First-principles data

C at the symmetric (101̄2)[12̄10] tilt GB in Ru (hcp), 1.46 at/nm² of solute | r2SCAN (remark: this method missed its lab check) | segregation energy from its most stable site in bulk Ru (negative if bound) (most stable site): -0.82 eV
the gas-phase reaction Al(iBu)3 → AlH(iBu)2 + Me2C=CH2 | PBE0-D3(BJ) (remark: the same calculation in ωB97M-V missed its lab check; the saddle lies below the separated products) | activation enthalpy at 298 K (one step): 99.1 kJ/mol | activation entropy at 298 K and 1 bar (one step): 1 J/(mol K)
SiO₂ on pseudomorphic Si₀.₇₅Ge₀.₂₅(001) with the in-plane lattice constant of Si, Si dangling bond (backed by two Si and one Ge, a centre of the Pb family) near the interface, 0.9 Å into the Si0.75Ge0.25 from interface 1, total charge 0, reaction: Si-H + HF → Si-F + H2 | HISS + transition-state theory with a kT/h prefactor (remark: one path at one site in one model; not checked against measurements) | log10 of the zero-point-corrected forward rate per second (at 125 °C): -7.7 | log10 of the zero-point-corrected forward rate per second (at 400 °C): 0.9
Ni(CH2CHCH2)Cp adsorbed on Ni/Si-terminated NiSi(111) precovered with 13.0 Si per nm², 1.16 nm² cell | optB88-vdW//rev-vdW-DF2 (remark: the same calculation in rev-vdW-DF2 missed its lab check on clean surfaces) | formation energy (against Ni(CH2CHCH2)Cp(g)): -0.77 eV
a-In-Ga-O (cation ratio In:Ga = 1:5), Ga atom (bonded to 5 O at 1.85 to 2.07 Å) (the lower in coupling of 2 such), defect-free, melt-quenched sample 1 | r2SCAN with semicore states (remark: such values missed their lab check; a learned potential made the glass) | quadrupole coupling C_Q of ⁷¹Ga: -23.5 MHz
tetragonal (P42/nmc) ZrO2 with Si on 6.25% of the cation sites, clamped to the polar phase's (001) plane at 0% biaxial strain, in its own lowest orientation, one quasi-random Zr30Si2O64 cell | HSE06 on r2SCAN+rVV10 geometries (remark: the same calculation in r2SCAN+rVV10 missed its lab check; the tetragonal cell is distorted, and is tetragonal only on average) | energy relative to the monoclinic film: 5.3 meV per formula unit
wurtzite GaN, Coᵢ center, charge +1, spin 1, about C3v symmetry, nucleus: Ga with 4 N at 1.86 to 2.06 Å and 1 Co at 2.26 Å, 2.26 Å from the atom with the most spin, mean of 3 alike | HSE06 (remark: the isotropic part lacks core polarization) | isotropic ⁶⁹Ga hyperfine coupling a: -26.4 MHz | axial ⁶⁹Ga hyperfine coupling b (A∥ = a + 2b): 1.11 MHz
chlorine at the coincidence-lattice interface of copper (111) with the oxygen-terminated (0001) face of α-quartz SiO₂, solute coverage 1 atom per 0.66 nm², 4:1 coincidence cell, 0° rotation, SiO₂ strained 2.8% and 2.8% | RPBE (remark: not checked against measurements; an idealized interface, with no sites tried inside the SiO2) | segregation energy from a substitutional site in bulk Cu (negative if bound) (most stable site): -1.83 eV
YCu₂Si₂ (space group I4/mmm), grain-boundary-free, perfectly rough surfaces (p = 0), orientationally averaged | r2SCAN with spin–orbit coupling + a Boltzmann size-effect model (remark: not checked against measurements; its bulk resistivity comes from a calculation that missed its lab check) | square-wire resistivity at 295 K (5 nm wide): 40.9 μΩ cm | square-wire resistivity at 295 K (10 nm wide): 25.4 μΩ cm | square-wire resistivity at 295 K (20 nm wide): 17.5 μΩ cm | square-wire resistivity at 295 K (50 nm wide): 12.7 μΩ cm
reaction Rh(EtCp)* → Rh* + (EtCp)* on Rh(211) | non-spin-polarized r2SCAN+rVV10//rev-vdW-DF2 (remark: the same calculation in rev-vdW-DF2 missed its lab check; these minima needn't be the lowest) | forward barrier from the local minimum just before the transition state: 0.057 eV | reverse barrier from the local minimum just after the transition state: 0.317 eV
OH⁻-mediated Ti–O bond scission in the TiO₂ model cluster Ti(OH)₃-OTi(OH)₃ in water, 3 additional explicit water molecules, 1 M etchant, hydrolysis | ωB97M-V/SMD//B3LYP-D4 (remark: this method missed its lab check; the change with temperature is unreliable; the metal has fewer neighbors than in many solids, so may react far more easily than its film; the metal may hold too few waters; ωB97M-V's barriers on metals are below measured ones; forms with a further bridge, which can be much lower, were left out) | Gibbs energy barrier at 80 °C (largest rise from the reactants or any minimum reached first): 36.8 kJ/mol | log10 of the Eyring rate per bond in s⁻¹ (80 °C, 1 mol/L of etchant): 7.4
rutile TiO₂ (space group P4₂/mnm), Arᵢ center | r2SCAN with HSE06 band edges (remark: the carriers may be the host's own; a lower state may be missing; the guest may have taken a host atom's site) | highest stable charge: 2 e
zinc-blende ZnTe, Wᵢ center | DD-RSH-CAM (remark: a lower state may be missing; this method missed its lab check on levels) | zero phonon line (hole capture at charge 0): 1.69 eV | relaxation energy (hole capture at charge 0): 0.22 eV | mean phonon energy (hole capture at charge 0): 18 meV | lower bound on the Huang Rhys factor (hole capture at charge 0): 12.2 | classical barrier to nonradiative capture (hole capture at charge 0): 2.49 eV | emission peak if radiative (hole capture at charge 0): 1.47 eV
Nb (space group Im-3m), Au on Nb's site | r2SCAN + defect scattering theory | residual resistivity in the dilute limit: 3.26 μΩ cm per at.%
α-quartz SiO2(0001) with 9.7 geminal silanols per nm², ordered monolayer of the aminosilane C10H17NSi (O-H* + R-SiMe2(NMe2) → O-SiMe2R* + HNMe2, R = phenyl), 3.25 molecules per nm², 2 per cell | rev-vdW-DF2 (remark: not checked against measurements; includes a rearrangement of the surface) | reaction energy per molecule (from the uncoated surface and the gas, negative if favourable): -0.18 eV | reaction energy per area (from the uncoated surface and the gas, negative if favourable): -0.6 eV/nm²
α-As₂Te₃, Siᵢ center | DD-RSH-CAM (remark: a lower state may be missing; the guest may have taken a host atom's site; spin-orbit coupling matters here, and is left out; this method missed its lab check) | transition level above valence band (+2/0): 0.35 eV | transition level below conduction band (+2/0): 0.26 eV
gaseous MnCl3, name: manganese trichloride | CCSD(T)//ωB97X-D3(BJ) (remark: not checked against measurements) | vertical ionization energy: 11.22 eV | adiabatic ionization energy (the cation is rearranged): 10.30 eV | vertical electron affinity: 4.08 eV | adiabatic electron affinity: 4.79 eV
bare W(110), thiophene adsorbed, 1.13 nm² cell | transition-state theory on rev-vdW-DF2//r2SCAN+rVV10 (remark: this method missed its lab check on desorption) | Arrhenius activation energy of molecular desorption (250 °C): 2.69 eV | log10 of the rate constant of molecular desorption in s⁻¹ (150 °C): -13.9 | log10 of the rate constant of molecular desorption in s⁻¹ (250 °C): -7.8 | log10 of the rate constant of molecular desorption in s⁻¹ (350 °C): -3.6 | log10 of the rate constant of molecular desorption in s⁻¹ (450 °C): -0.7
gas-phase reaction Mo(CO)5 + Si(OH)2(OSiH3)2 → MoH(OSi(OH)(OSiH3)2)(CO)5, second reactant: a molecular model of a geminal silanol; surface modeled: silica | ωB97X-D3(BJ) | activation entropy at 298 K and 1 bar (from separated reactants, singlet path): -189.9 J/(mol K) | zero-point contribution to the activation enthalpy (from separated reactants, singlet path): -9.6 kJ/mol
pristine RuAl (110) facet, surface Ru atom (bonded to 6 Al and 4 Ru, and to C and Al of the adsorbate; 0.2 Å above the adsorbate-free surface's top heavy atom; one of 2 alike) beside intact adsorbed AlMe3, θ = 1.00 nm⁻² | r2SCAN on r2SCAN+rVV10 geometries | Bader charge of Ru (ground state): -1.77 e | Bader charge of Ru (with the core hole, counting its charge): -1.56 e
aqueous conversion of [Fe(NH3)(OH)(H2O)3]⁺ (trigonal bipyramidal, quintet) to [Fe(NH3)(OH)(H2O)4]⁺ (octahedral, quintet), H₂O(l) used to balance the equation | PBE0-D3(BJ)/SMD//B3LYP-D4 with no outer waters (remark: not checked against measurements) | standard Gibbs energy change at 25 °C: 6.4 kJ/mol
the reaction CH2C* → CH2* + C* on Si-terminated TaSi2(10-12) | rev-vdW-DF2 (remark: this method missed its lab check) | activation barrier from the adsorbed reactant: 1.12 eV
HfSi (space group Pnma), Siᵢ center, most stable open-site configuration found, dumbbells excluded | RPBE + dilute-defect thermodynamics (remark: not checked against measurements) | effective (Arrhenius) formation energy at 300 °C (stoichiometric crystal): 4.44 eV | effective (Arrhenius) formation energy at 300 °C (0.2 at.% excess Hf): 6.44 eV | effective (Arrhenius) formation energy at 300 °C (0.2 at.% excess Si): 3.00 eV
SiF₃CH₃* → CH₃* + SiF₃* on Si-terminated tetragonal MoSi₂(112) | rev-vdW-DF2 (remark: not checked against measurements) | reaction energy (each species adsorbed separately): -0.83 eV
solid Cu(C11H19O2)(C8H18Si2) (C11H19O2 has SMILES CC(C)CC(=O)C=C([O-])C(C)(C)C, C8H18Si2 has SMILES C[Si](C)(C)C#C[Si](C)(C)C), molecular crystal, space group P21/c, 4 formula units per primitive cell | rev-vdW-DF2 | mean Cu-O bond length: 1.936 Å | mean Cu-C bond length: 1.968 Å | shortest intermolecular O-H contact: 2.45 Å | shortest intermolecular C-H contact: 2.76 Å | shortest intermolecular H-H contact: 2.25 Å | shortest intermolecular Cu-C contact: 3.37 Å
amorphous In-Ga-Zn oxide (In:Ga:Zn = 2:1:1), H atom (neighbours In at 1.75 Å (which has 3 O), In at 2.13 Å (5 O); nearest O at 2.60 and 2.63 Å) at interstitial H (charge -1; as H on metal; nearest metals In at 1.7 Å, In at 2.1 Å, Zn at 2.5 Å, In at 3.2 Å and In at 3.4 Å) | r2SCAN (remark: such values missed their lab check, which had only other elements; a learned potential made the glass; usually not the lowest form at this charge; includes a lasting rearrangement of the glass) | quadrupole coupling C_Q of ²H: 0.063 MHz | field-gradient asymmetry η: 0.25
GaAl7N8 (space group Cm), La on Al's site, an ordered alloy, on the 2a site with 4 N neighbours at a mean 1.90 Å, in the growth that favours it most, with chemical potentials relative to the elements of -2.21 eV for La and -2.23 eV for Al | r2SCAN with HSE06 band edges + a polaron self-interaction correction (remark: not converged with the cell's size; not checked against measurements) | formation energy with Fermi level at valence band top (charge +1): 2.36 eV
gas-phase reaction MoCp(CO)2(NO) → MoCp(CO)2 + NO | RPBE//PBE0-D3(BJ) (remark: not checked against measurements; a ground state's spin is unsure) | reaction enthalpy at 298 K: 345.7 kJ/mol
amorphous In-Ga-Zn oxide (In:Ga:Zn = 4:2:3), O atom (bonded to 1 In, 1 Ga and 2 Zn; 2.61 Å from the defect) at an O vacancy holding one H (charge +1; as H on metal; the missing O was bonded to 2 In and 2 Ga; nearest metals Ga at 1.8 Å, Ga at 2.1 Å, In at 2.5 Å, In at 2.5 Å and Zn at 3.2 Å) | r2SCAN (remark: such values missed their lab check; a learned potential made the glass) | quadrupole coupling C_Q of ¹⁷O: 4.06 MHz | field-gradient asymmetry η: 0.26
first transition state in the aqueous cleavage of the Al-O bond of Al(OH)2(H2O)-OAl(OH)2(H2O) (a cluster model of Al2O3) by acetic acid, 3 further explicit waters, etchant at 1 mol/L, a path on which the metal first binds the new group; at this point: Al-O forms and H transfer | B3LYP-D4/C-PCM | Al-O distance (bond to the leaving group): 1.741 Å | magnitude of the imaginary frequency: 72 cm-1 | Al-O distance (forming bond): 2.559 Å | angle between the forming bond and the bond to the leaving group: 83 degrees
gaseous Sn(iPr)(NMe2)3, name: tris(dimethylamido)(isopropyl)tin | ωB97X-D3(BJ) | Hirshfeld charge on the Sn atom: 0.61 e | Hirshfeld charge on the isopropyl ligand: -0.06 e | Hirshfeld charge on each dimethylamido ligand: -0.18 e
gaseous NbF2Cl3⁺, doublet, cation of: trichlorodifluoroniobium | ωB97X-D3(BJ) | Hirshfeld charge on the Nb atom: 1.02 e | Hirshfeld charge on each F atom: -0.14 e | least positive Hirshfeld charge on one Cl atom: 0.06 e | most positive Hirshfeld charge on one Cl atom: 0.10 e | Hirshfeld spin population on the Nb atom: 0.00 | Hirshfeld spin population on each F atom: 0.00